Simulation summary

Calculations on römerite (Fe3(SO4)4·14H2O) with r2SCAN+U+rVV10 yield a number of electrons in occupied 2p states per O atom of 5.0 and a centre of gravity of the occupied O 2p states with respect to the top of the valence band of -5.66 eV.

With r2SCAN, we obtain for AgCuNa4P2 (C2/m) a number of electrons in occupied 3d states per Cu atom of 9.8, a centre of gravity of the occupied Cu 3d states with respect to the top of the valence band of -2.42 eV, a number of electrons in occupied 4d states per Ag atom of 9.8, a centre of gravity of the occupied Ag 4d states with respect to the top of the valence band of -4.75 eV, a number of electrons in occupied 3p states per P atom of 4.5 and a centre of gravity of the occupied P 3p states with respect to the top of the valence band of -1.83 eV.

With r2SCAN+U, we obtain for Ba2CaCu3O6 (P4/mmm) a magnitude of the Ca quadrupole coupling constant of 1.48 MHz and a position of the highest-frequency peak in the calcium NQR spectrum of 0.316 MHz.

With r2SCAN, we obtain for Ga2Mg5Rh4 (P-1) a real part of the dielectric function at 633 nm of -1.9 and an imaginary permittivity ε″ at 633 nm of 18.

Calculations on CuSrZn11 (C2/m) with r2SCAN yield a real part of the dielectric function at 633 nm of -18 and an imaginary permittivity ε″ at 633 nm of 27.

With r2SCAN, we obtain for Be4B (P4/nmm) a plasma frequency ω_p of 6.54 eV, an rms band velocity at the Fermi level of 12.1 ×10⁵ m/s, a ρ_0 × λ of 14.1 ×10⁻¹⁶ Ω m², a smallest intraband plasma frequency of 4.43 eV, a maximum plasma frequency of 7.36 eV and a ρλ product along the best axis of 11.5 ×10⁻¹⁶ Ω m².

With r2SCAN, we obtain for Au3Ba2Pt (Pmm2) a real part of the dielectric function at 633 nm of 3.7 and an imaginary permittivity ε″ at 633 nm of 11.

With r2SCAN+rVV10, we obtain for Tl2Te2O5 (P21/c) a rigidity modulus of 14.1 GPa, an E of 35.4 GPa, a Poisson coefficient of 0.26, a crystallographic density D_x of 7.67 g/cm3, a bulk modulus (K) of 23.4 GPa and a universal anisotropic index of 1.6.